Calculated properties

amorphous In-Ga-O with In:Ga = 3:1, In atom (bonded to 4 O; 2.97 Å from the defect) at an O vacancy (charge +2; the missing O was bonded to 2 In and 1 Ga; nearest metals Ga at 2.0 Å, In at 2.5 Å, In at 3.0 Å, In at 3.2 Å and Ga at 3.4 Å) by LAK on r2SCAN geometries (remark: such values missed their lab check, which had only other elements; a learned potential made the glass; includes a lasting rearrangement of the glass) -> quadrupole coupling C_Q of ¹¹⁵In -237 MHz
Ir (Fm-3m), randomly placed V atoms on Ir sites, 12.0 per 100 lattice sites by PBEsol -> shortest distance from V to the nearest V 2.70 Å, shortest distance from V to the nearest Ir 2.56 Å, shortest distance from Ir to the nearest Ir 2.61 Å
cubic ordered Ga0.25Al0.75P (P-43m), Pb_Al defect, an ordered alloy by HSE06 (remark: a lower state may be missing; a further charge may be stable; this method missed its lab check) -> highest stable charge 1 e
Al(CH3)3 on N(CH3)2-covered, Al-terminated Al3Ti(110) (N(CH3)2 coverage 3.6 nm⁻²), 1.4 nm² cell by rev-vdW-DF2 (remark: this method missed its lab check on clean surfaces; an adsorbed state may be short-lived; it may split as it lands; it binds differently on the clean surface) -> change in adsorption energy from the clean surface (positive if weaker) 0.43 eV
tetragonal N1 Ti2 (P42/mnm), Re_i migration by PBEsol on r2SCAN geometries (remark: not checked against measurements; a lower, disordered structure isn't counted) -> migration barrier (along [001]) 0.16 eV, migration barrier (in all three dimensions) 0.57 eV, solution energy at the highest saddle (against bulk Re) 6.18 eV
1L CuGaP2S6 (CuInP2S6 prototype), relaxed from a polar start, dipole pointing up by r2SCAN+rVV10 (remark: this method missed its lab check; another form is lower than the polar one) -> height of the mobile cation above the layer's middle 1.323 Å
wurtzite GaN, nearest-neighbor Cd_Ga–Cd_Ga pair, charge +1, spin 3/2, about C1 symmetry, nucleus: Ga with 4 N at 1.94 to 1.95 Å, 3.85 Å from the atom with the most spin, mean of 2 alike by DD-PBE0 on HSE06 geometries (remark: the isotropic part lacks core polarization) -> isotropic ⁶⁹Ga hyperfine coupling a -27.8 MHz, axial ⁶⁹Ga hyperfine coupling b (A∥ = a + 2b) 0.95 MHz
wurtzite Al0.67Sc0.33N (0001) film on a Pt(111) bottom contact and under a Pd(111) top contact, electrodes shorted, 8 cation planes thick, ordered alloy with zigzag chains of the rarer cation, fcc Pt and fcc Pd strained to fit the film, abrupt single-domain model, polarized toward the top interface, planes counted from the interface that the polarization points away from by r2SCAN+rVV10 (remark: not checked against measurements) -> out-of-plane polar cation-anion offset in cation plane 7 0.50 Å, out-of-plane polar cation-anion offset in cation plane 8 0.55 Å
layered hexagonal (held flat) GaN with Li on 8.33% of the cation sites and Ti on 16.7% of the cation sites, stress-free, one quasi-random Ga36Ti8Li4N48 cell by PBEsol (remark: not checked against measurements) -> lattice constant a 3.352 Å, lattice constant c 4.536 Å
C_O in the TiN(001)/a-HfO2/TiN(001) stack, 2.3 Å from the electrode's outer plane at interface 1, at a site bonded to 2 Hf + 1 Ti, 8.6×10¹³ per cm² by PBEsol (remark: one site in one model; includes another atom's leaving its site; includes a wider rearrangement of the stack; not checked against measurements) -> formation energy at the electrode's Fermi level (against graphite and O2 molecules) 4.76 eV
aqueous [LaBr(H2O)7]²⁺, square antiprismatic, singlet by B3LYP-D4/C-PCM with no outer waters -> bond length from La to Br 3.122 Å, shortest bond length from La to water 2.612 Å, longest bond length from La to water 2.642 Å
gaseous YH(NEtMe)2, name: bis(ethylmethylamido)hydridoyttrium by r2SCAN-D4//ωB97X-D3(BJ) (remark: not checked against measurements) -> vertical ionization energy 6.99 eV, adiabatic ionization energy (the cation is rearranged) 6.71 eV, vertical electron affinity 0.36 eV, adiabatic electron affinity 0.59 eV, anion vertical detachment energy 0.78 eV
monoclinic HfO2 (P21/c), In on Hf's site next to In on Hf's site, in its lowest form at each charge by HSE06 (remark: the pair may not be bound; not checked against measurements) -> lowest principal value of the elastic dipole (positive if it expands the crystal) (charge -2, Fermi level at the valence band top) 6.1 eV, middle principal value of the elastic dipole (positive if it expands the crystal) (charge -2, Fermi level at the valence band top) 6.9 eV, highest principal value of the elastic dipole (positive if it expands the crystal) (charge -2, Fermi level at the valence band top) 16.1 eV
amorphous In-Ga-Zn oxide (In:Ga:Zn = 2:1:1), O atom (bonded to 2 Ga and 1 Zn; to 1 In, 2 Ga and 1 Zn without the defect; 1.63 Å from the defect) at an O vacancy (charge +2; the missing O was bonded to 2 Ga and 1 Zn; nearest metals Ga at 1.8 Å, Zn at 1.9 Å, Ga at 2.7 Å, Ga at 2.7 Å and Ga at 3.4 Å) by HSE06 on r2SCAN geometries (remark: such values missed their lab check; a learned potential made the glass) -> quadrupole coupling C_Q of ¹⁷O 5.07 MHz
short-circuited TiN(111)/Hf0.5Zr0.5O2(001)/TiN(111) capacitor with a polar Pca2_1 film and Ti-terminated electrodes, 8 cation planes thick, ordered alloy, rock-salt TiN strained to fit the film, single domain, polarization counted from cubic fluorite, with Al in place of all the outermost cations and 1/2 O removed for each outermost cation at its top interface, polarized toward the top interface by LDA on r2SCAN+rVV10 geometries (remark: the same calculation in HSE06 missed its lab check; an interface reacted) -> electron barrier (interface that the polarization points away from) 0.70 eV, electron barrier (interface that the polarization points toward) 0.43 eV, hole barrier (interface that the polarization points away from) 3.27 eV, hole barrier (interface that the polarization points toward) 3.55 eV
Ge(111), with one H on each top Ge atom, etch step (*Ge)SiHF2 + HF(g) + H2O(g) → *GeH + H2O(g) + SiHF3(g) (HF breaking the last Si-Ge back bond, with H2O as the proton's relay), 1.25 nm² cell by HSE06-D3(BJ)//r2SCAN+rVV10 (remark: its k-points omit Γ, so the gap may be too wide) -> calculated gap of the thin slab with its surface states (before the step) 1.82 eV, highest occupied level of the slab (before the step, relative to vacuum) -5.07 eV, lowest unoccupied level of the slab (before the step, relative to vacuum) -3.26 eV
amorphous Si2N2O with NH2, OH and NH at 1.7, 3.4 and 3.4 per nm² respectively, recoil ejection of Si(NH2) from the surface, kick along the outward normal to the group Si(NH2) as a whole, which has 2 Si-O and 1 Si-N bonds to the surface and whose Si lies 2.33 Å below the highest atom, 1.18 nm² cell at 0 K by RPBE on r2SCAN geometries (remark: not checked against measurements; a learned potential made the glass) -> frozen-atom removal energy (to take neutral Si(NH2) far away with every atom frozen) 12.83 eV
β-Ga2O3 (C2/m), nearest-neighbor Li_Ga–Li_Ga pair, charge -1, spin 1/2, on the Ga site with 4 O at a mean 1.84 Å and the Ga site with 4 O at a mean 1.84 Å, about C2 symmetry, nucleus: Ga with 4 O at 1.83 to 1.86 Å, 1.84 Å from the atom with the most spin, mean of 2 alike by DD-PBE0 on HSE06 geometries -> quadrupole coupling eQVzz/h of ⁶⁹Ga -15.1 MHz, net spin on the atom (in its Voronoi cell) -0.004 electrons
ordered Hf0.5Zr0.5O2 (Pc), nearest-neighbor Y_Hf–Ti_Hf pair, polar orthorhombic phase, Hf and Zr in alternate (001) planes, charge 0, spin 1/2, about C1 symmetry, nucleus: Zr with 7 O at 2.03 to 2.25 Å, 3.18 Å from the atom with the most spin by HSE06 (remark: hardly checked against measurements for such a metal; a lower, rearranged state exists; the isotropic part lacks core polarization) -> axial ⁹¹Zr hyperfine coupling b (A∥ = a + 2b) -0.31 MHz
amorphous In-Ga-Zn oxide (In:Ga:Zn = 2:1:2), O atom (bonded to 1 In, 1 Ga and 2 Zn at 1.85 to 2.23 Å), defect-free, quenched sample 6 by r2SCAN (remark: such values missed their lab check; a learned potential made the glass) -> quadrupole coupling C_Q of ¹⁷O -2.81 MHz, field-gradient asymmetry η 0.15
a-In–Ga–Zn–O with cation ratio In:Ga:Zn = 4:1:1, Zn atom (bonded to 4 O at 1.91 to 2.10 Å), defect-free, quenched sample 6 by HSE06 on r2SCAN geometries (remark: such values missed their lab check; a learned potential made the glass; the sign means little, as η is near 1) -> quadrupole coupling C_Q of ⁶⁷Zn 24.5 MHz
gaseous SiMe2(NMe2), name: (dimethylamido)dimethylsilicon by G0W0@ωB97X-D3(BJ)//ωB97X-D3(BJ) (remark: not checked against measurements) -> binding energy of occupied level 1 (counted from the highest, with levels of like energy grouped) 6.8 eV, binding energy of occupied level 2 (counted from the highest, with levels of like energy grouped) 8.8 eV, binding energy of occupied level 3 (counted from the highest, with levels of like energy grouped) 9.5 eV, binding energy of occupied level 4 (counted from the highest, with levels of like energy grouped) 10.9 eV, binding energy of occupied level 5 (counted from the highest, with levels of like energy grouped) 11.1 eV, binding energy of occupied level 6 (counted from the highest, with levels of like energy grouped) 11.9 eV
reaction of H3O⁺(aq) with the SiO2 model cluster Si(OSiH3)F2-OSiH3 that hydrolyzes the Si–O bond, 2 further explicit waters, etchant at 1 mol/L, associative path by ωB97M-V/SMD//B3LYP-D4 (remark: this method missed its lab check; probably too high, as the hydronium must stay beside the bond) -> electronic energy of the reactant complex relative to the separated reactants -23.7 kJ/mol, electronic energy of the first transition state relative to the separated reactants (Si-O forms) 8.1 kJ/mol, electronic energy of the first intermediate relative to the separated reactants (adduct) -4.1 kJ/mol, electronic energy of the second transition state relative to the separated reactants (H transfer) 23.0 kJ/mol, electronic energy of the second intermediate relative to the separated reactants (adduct) 14.5 kJ/mol, electronic energy of the third intermediate relative to the separated reactants (adduct) 20.0 kJ/mol
Si-I, nearest-neighbor Mn_i–Ga_Si pair, charge 0, spin 2, about Cs symmetry, nucleus: Si with 4 Si at 2.33 to 2.42 Å and 1 Mn at 2.49 Å, 2.49 Å from the atom with the most spin, mean of 2 alike by r2SCAN on HSE06 geometries (remark: the isotropic part lacks core polarization) -> isotropic ²⁹Si hyperfine coupling a 4.60 MHz, axial ²⁹Si hyperfine coupling b (A∥ = a + 2b) 1.25 MHz